DFT results

compound; case; method; remark; result
Si(100)-(2×1), with one H on each dimer atom; "etch step (*Si)2(*SiH)SiH + HCl(g) → (*Si)2SiHCl + *SiH2 (HCl breaking the Si-Si dimer bond; biaxially strained by +2%), 1.23 nm² cell"; r²SCAN+rVV10; this method missed its lab check on barriers; "activation barrier (from the adsorbed state) 1.31 eV; transition-state energy (relative to the separated reactants) 1.17 eV; reverse barrier 2.16 eV; overall barrier (largest rise from any state to a later one) 1.31 eV"
SiO2(101) surface (α-cristobalite) bearing 4.9 OH/nm² as single silanols; reaction O-H* + SiCl4 → O-SiCl3* + HCl (first ligand exchange), 1.63 nm² supercell; ωB97M-V//r²SCAN+rVV10 with a CCSD(T) cluster correction; r2SCAN+rVV10 missed its lab check on barriers; "activation barrier (from the adsorbed state) 0.99 eV; transition-state energy (relative to the separated reactants) 0.54 eV; reverse barrier (from the adsorbed products) 1.53 eV; overall barrier (largest rise from any state to a later one, desorption included) 0.99 eV"